{"compound": "Mo_i in amorphous Al₂O₃", "system": "midgap Fermi level", "method": "PBEsol on r²SCAN geometries", "remark": "not checked against measurements; a learned potential made the glass; a higher charge may be more stable; this method may prefer other sites", "most stable charge state [e]": 3}
{"compound": "Pca2_1 HfO₂ (010) slab in vacuum (6 cation layers)", "system": "polar c direction, ε∥ = -3% (biaxial), both faces bare", "method": "r²SCAN on r²SCAN+rVV10 geometries", "remark": "not checked against measurements", "γ_surf (mean of both faces, relative to the equally strained crystal) [J/m2]": 2.1, "total energy referenced to the zero-strain bulk monoclinic phase (space group P21/c) [meV per cation]": 691.7, "E_rel of the parent bulk at equal strain (ref. unstrained bulk m-phase, P21/c) [meV per cation]": 160.5, "abs(E_vac(top face) − E_vac(bottom face)) [eV]": 0.00}
{"compound": "an O vacancy in amorphous InGaZnO4 of low density (5.53 g/cm³)", "system": "168-atom sample no. 7", "method": "HSE06 (relaxed in HSE06) + transition-state theory with r²SCAN prefactors", "remark": "a learned potential made the glass; not checked against measurements", "log10 of the effective defect diffusivity in cm²/s at 100 °C, Fermi level at the conduction band minimum, including trapping at charge 0": -24.2, "log10 of the effective defect diffusivity in cm²/s at 200 °C, Fermi level at the conduction band minimum, including trapping at charge 0": -19.2, "log10 of the effective defect diffusivity in cm²/s at 300 °C, Fermi level at the conduction band minimum, including trapping at charge 0": -15.9, "log10 of the effective defect diffusivity in cm²/s at 400 °C, Fermi level at the conduction band minimum, including trapping at charge 0": -13.7}
{"compound": "CH₃ on Al-terminated θ-CuAl₂(001)", "method": "r²SCAN+rVV10//rev-vdW-DF2", "remark": "the same calculation in rev-vdW-DF2 missed its lab check on binding energies", "harmonic Gibbs free energy of adsorption at 10 Pa and 200 °C [eV]": -0.95, "harmonic Gibbs free energy of adsorption at 10 Pa and 300 °C [eV]": -0.73, "harmonic Gibbs free energy of adsorption at 10 Pa and 400 °C [eV]": -0.51}
{"compound": "rhodium aluminide", "space_group": "Pm-3m, No. 221", "system": "suspended (110)-oriented film, 1.05 nm in thickness,, thickness: 5 atomic layers, top-side adsorbate: ordered O at 8 atoms/nm², temperature: 300 K, transport direction: [1-10]", "method": "RPBE on rescaled r²SCAN geometries", "remark": "not checked against measurements", "ballistic Landauer conductance per unit width at μ − EF = -0.2 eV [G₀/nm]": 4.07, "ballistic Landauer conductance per unit width at μ − EF = -0.1 eV [G₀/nm]": 4.25, "ballistic Landauer conductance per unit width at μ − EF = +0.1 eV [G₀/nm]": 4.41, "ballistic Landauer conductance per unit width at μ − EF = +0.2 eV [G₀/nm]": 4.89}
{"compound": "the gas-phase dissociative ionization e⁻ + SnMe3(GeH3) → SnMe3 + GeH3⁺ + 2 e⁻", "method": "PBE0-D3(BJ)//ωB97X-D3(BJ)", "remark": "not checked against measurements", "thermochemical reaction threshold ΔE(0 K) [eV]": 10.78}
{"compound": "aqueous H₂P₂O₇²⁻ ion", "system": "singlet, protonated at phosphoryl O ×2; ligand, in any protonation state: pyrophosphate", "method": "ωB97M-V/SMD//B3LYP-D4 with no outer waters", "net atomic charge of the most negative donor atom from IAO population analysis [e]": -1.14, "IAO partial charge of the most positively charged hydrogen atom [e]": 0.428}
{"compound": "reaction Mo(N(CH3)2)(NH)* → Mo(HN(CH3)2)N* on Mo/N-terminated β-Mo2N(001)", "method": "rev-vdW-DF2", "remark": "this method puts whole depositions too far uphill; the program warned about an electronic state", "ΔE_rxn (species adsorbed separately) [eV]": 0.71}
{"compound": "F-decorated O vacancy near the interface of amorphous Al₂O₃ on amorphous InGaZnO₄", "system": "distance from interface 1 into the amorphous InGaZnO₄: 2.4 Å", "method": "r²SCAN", "remark": "one site in one model; a nearby site is lower; a lower state of another sort isn't counted; a lower structure may be missing; not checked against measurements", "ΔE_pass relative to F₂ molecules, EF at mid-gap of a-InGaZnO₄ (negative = exothermic) [eV]": -4.06, "passivation reaction energy with HF as source and 1/2 H₂ as by-product, EF at mid-gap of amorphous InGaZnO₄ (negative if exothermic) [eV]": -1.24}
{"compound": "gaseous Co(allyl)(CO)⁺", "system": "doublet, cation of: (allyl)(carbonyl)cobalt", "method": "B2GP-PLYP-D3(BJ)//ωB97X-D3(BJ)", "E_elec(S = 3/2) − E_elec(S = 1/2) [eV]": 0.23}
{"compound": "reaction Co(Me-amd)* + H* → Co* + HMe-amd* on Co/Si-terminated CoSi(100)", "system": "HMe-amd: N,N'-dimethylacetamidine, Me-amd: N,N'-dimethylacetamidinate", "method": "rev-vdW-DF2", "remark": "this method puts whole depositions too far uphill", "ΔE_rxn (species adsorbed separately) [eV]": 0.80}
{"compound": "Ni(CH2CHCH2)2 adsorbed on Al/Ni-terminated NiAl(110)", "method": "optB88-vdW//rev-vdW-DF2", "remark": "the same calculation in rev-vdW-DF2 missed its lab check", "adsorption energy E_ads (negative = bound) [eV]": -0.99, "ΔEf (vs. Ni(s), CH₄(g), H₂(g)) [eV]": 6.27}
{"compound": "monoclinic (P21/c) Hf0.5Zr0.5O2 with Er on 18.8% of the cation sites and compensating vacancies on 4.69% of the O sites", "system": "stress-free, one quasi-random Hf13Zr13Er6O61 cell", "method": "r²SCAN+rVV10", "density [g/cm3]": 8.011, "effective polar phonon frequency [1/cm]": 337}
{"compound": "gas-phase reaction AuMe3(PMe3) → AuMe3 + PMe3", "method": "ωB97M(2)//PBE0-D3(BJ)", "remark": "this method missed its lab check", "bond dissociation enthalpy (BDE) at 298 K [kJ mol⁻¹]": 183.5}
{"compound": "SiMe3(NEt2) adsorbed on diamond(100)-(2×1), with one H on each dimer atom", "system": "non-dissociative adsorption, θ = 0.99 nm⁻²", "method": "r²SCAN+rVV10", "smallest interatomic distance between non-bonded adsorbate H and surface H atoms [angstrom]": 2.18}
{"compound": "Fe-doped polar orthorhombic Hf₀.₅Zr₀.₅O₂ (Pca2₁) with Fe on 6.25% of cation sites and charge-compensating vacancies on 1.56% of O sites", "system": "zero external stress, single Hf₁₅Zr₁₅Fe₂O₆₃ SQS cell, concerted ferroelectric switching by O migration across the cation layers via Pbcm", "method": "r²SCAN+rVV10", "remark": "this method missed its lab check; real films switch at far lower fields", "intrinsic coercive field from the maximum slope of the switching path, forward [MV/cm]": 14.2, "intrinsic coercive field from max. dE/dP along the path, backward switching [MV/cm]": 14.2}
{"compound": "the gas-phase dissociative ionization e⁻ + SiMe3F → SiMe2F + CH3⁺ + 2 e⁻", "method": "ωB97M-V//ωB97X-D3(BJ)", "remark": "not checked against measurements", "thermochemical reaction threshold ΔE(0 K) [eV]": 13.86}
{"compound": "gas-phase SiHBr₂I fragmenting into SiBr₂I and atomic hydrogen", "method": "B2GP-PLYP-D3(BJ)//ωB97X-D3(BJ)", "remark": "not checked against measurements", "BDE at 0 K [eV]": 3.54}
{"compound": "c-diindium trioxide", "system": "In-site Cr, charge +1, spin 1, on the In site with 6 O at a mean 2.19 Å, about C2 symmetry, nucleus: In with 6 O at 2.16 to 2.30 Å, 3.79 Å from the atom with the most spin, mean of 2 alike", "method": "r²SCAN on HSE06 geometries", "¹¹⁵In nuclear quadrupole coupling constant [MHz]": 161, "Voronoi atomic spin population ρ [electrons]": 0.001}
{"compound": "Co on the Sc sublattice at the Σ3 (112)[1-10] symmetric tilt GB of Cu3Au-structured Al₃Sc", "system": "solute replacing Sc at the GB plane, 1.64 nm² of boundary per solute atom", "method": "r²SCAN", "remark": "not checked against measurements; the solute relaxes over 1 Å off that site", "impurity segregation energy with respect to a substitutional lattice site in bulk Al₃Sc (negative if bound) [eV]": -0.93}
{"compound": "SiHI₃ adspecies on the Si termination of NiSi₂(111)", "method": "optB88-vdW//rev-vdW-DF2", "remark": "the same calculation in rev-vdW-DF2 missed its lab check", "adsorption energy E_ads (negative = bound) [eV]": -0.83, "ΔEf (vs. HI(g), SiH₄(g), H₂(g)) [eV]": -2.89}
{"compound": "interstitial Mg atom in OSG (SiCOH) with two methyl groups per three Si atoms", "system": "mean over the most stable site of each cell", "method": "DD-PBE0 on r²SCAN geometries", "remark": "not checked against measurements; the glass is a bond-switching model", "(2+/0) level relative to the valence band maximum [eV]": 5.90}
{"compound": "elemental ruthenium", "space_group": "P6₃/mmc, No. 194", "system": "open step edge parallel to [1-100] between (0001) terraces, unreconstructed monolayer-high steps modeled by a (11-28) vicinal slab with 5.4 Å terraces, mean value for the two steps that alternate, site-averaged over Ru having 11 neighbors within a radius of 3.15 Å", "method": "GGA-PBEsol", "z − z_bulk (z along the outward normal of the vicinal surface) [angstrom]": 0.04, "mean bond strain with respect to the bulk crystal [%]": -0.3, "occupied d-band center relative to the Fermi level [eV]": -3.16}
{"compound": "YAG (yttrium aluminium garnet)", "system": "Al-site Ni, at the 16a Wyckoff position with 6 O nearest neighbours, average distance 1.92 Å", "method": "DD-RSH-CAM", "nearest-neighbour Ni–O distance, charge state +1 [angstrom]": 1.91, "Ni displacement from the ideal lattice site, charge state +1 [angstrom]": 0.00, "nearest-neighbour Ni–O distance, charge state 0 [angstrom]": 1.97, "Ni displacement from the ideal lattice site, charge state 0 [angstrom]": 0.00, "nearest-neighbour Ni–O distance, charge state -1 [angstrom]": 2.07, "Ni displacement from the ideal lattice site, charge state -1 [angstrom]": 0.00}